Task: estimate the HSE06 result for the (110) facet of Sr$_4$RhAg$_2$ (space group C2/m) (13.2 Å film) (remark: doubtful: it includes the strain energy of another functional's geometry).
Answer: surface energy γ 0.57 J/m²

Q: What does HSEsol give for the (11$\bar{2}$0) facet of Hf$_4$C$_2$AsSe (space group P$\bar{6}$m2) (8.5 Å film) (remark: doubtful: it includes the strain energy of another functional's geometry)?
A: The surface energy γ is 2.42 J/m².

Q: What does r2SCAN give for the (110) facet of Tl$_2$S$_2$Te (space group Cmc2$_1$) (17.8 Å film)?
A: The surface energy γ is 0.20 J/m².

Task: estimate the LDA result for the (0001) facet of BaMg$_3$ (space group P6$_3$/mmc) (8.1 Å film) (remark: doubtful: it includes the strain energy of another functional's geometry).
Answer: surface energy γ 0.55 J/m²

Q: What does PBEsol give for the (10-10) surface of TaAs (space group P63/mmc) (11.6 Å film)?
A: The surface energy γ is 1.75 J/m².

Task: estimate the r2SCAN result for the (001) facet of ordered RhAs$_{0.5}$Sb$_{0.5}$ (space group P2$_1$/c) (11.5 Å film).
Answer: surface energy γ 1.46 J/m²

Task: estimate the HSE06 result for the (11$\bar{2}$0) facet of RhCu$_2$Al$_3$ (space group P$\bar{3}$m1) (8.4 Å film) (remark: doubtful: it includes the strain energy of another functional's geometry).
Answer: surface energy γ 1.39 J/m²

Q: What does BEEF-vdW give for the (001) surface of V2Mo5 (space group C2/m) (20.4 Å film) (remark: doubtful: it includes the strain energy of another functional's geometry)?
A: The surface energy γ is 3.29 J/m².

Q: What does r2SCAN give for the (001) facet of scheelite-type caesium pertechnetate (space group I4$_1$/a) (7.0 Å film)?
A: The surface energy γ is 0.13 J/m².

Q: What does r²SCAN+SOC give for the (111) facet of RuRh$_3$ (space group Pm$\bar{3}$m) (8.7 Å film) (remark: doubtful: it includes the strain energy of another functional's geometry)?
A: The surface energy γ is 2.35 J/m².

Task: estimate the PBEsol result for the (101) surface of Hf2Ge (space group I4/mcm) (10.2 Å film).
Answer: surface energy γ 2.20 J/m²

Q: What does SevenNet-0 (machine-learned potential) give for the (100) facet of Ir$_8$Rh (space group I4/mmm) (4.1 Å film)?
A: The surface energy γ is 2.61 J/m².

Task: estimate the PBEsol result for the (111) facet of L12 UIr$_3$ (11.6 Å film).
Answer: surface energy γ 2.40 J/m²

Task: estimate the PET-MAD-S 1.6 (machine-learned potential) result for the (110) facet of Mg$_5$Rh$_4$Pt (space group P4/mmm) (8.7 Å film).
Answer: surface energy γ 1.73 J/m²

Q: What does PBEsol give for the (11$\bar{2}$0) facet of ordered Hf$_{0.5}$Ti$_{0.5}$N (space group P6$_3$/mmc) (6.1 Å film)?
A: The surface energy γ is 2.88 J/m².

Task: estimate the LDA result for the (100) facet of U$_2$Ni$_2$Sn (space group P4/mbm) (13.3 Å film) (remark: doubtful: it includes the strain energy of another functional's geometry).
Answer: surface energy γ 1.92 J/m²